a-SiO₂ with OH coverage of 4.1 nm⁻², In atom (bonded to 3 O of the surface) of the adsorbed product of the step O-H* + (O)2InMe* → (O)3In* + CH4 (earlier: InMe3 binds at O-H and loses Me as CH4, then the grafted group loses Me as CH4 to another O-H), surface concentration Γ = 0.69 nm⁻² / HSE06 ΔSCF on r2SCAN+rVV10 geometries (remark: not checked against measurements; one small patch, and a learned potential made the glass; the surface is metastable, as it has a lower form; the product may have lower forms) / In 3d5/2 binding energy shift relative to In bonded to 3 C in gas-phase trimethylindium 1.92 eV
amorphous InGaZnO₄ with a low mass density of 5.53 g cm⁻³, O atom (bonded to 2 In and 1 Zn; 4.00 Å from the defect) at an O vacancy holding two H (charge +2; as one H on metal and a hydroxyl; the missing O was bonded to 4 In; nearest metals In at 2.3 Å, In at 2.3 Å, In at 2.3 Å, In at 2.6 Å and Ga at 3.6 Å) / r²SCAN (remark: not checked against measurements; a learned potential made the glass; without the cell's charged background, about 0.2 eV higher per unit of positive charge; with the core hole its sign may differ) / O 1s binding energy shift in the initial-state approximation, relative to the O mean in the pristine film 0.01 eV / initial-state oxygen 1s core-electron binding energy minus that of the same atom without the defect 0.20 eV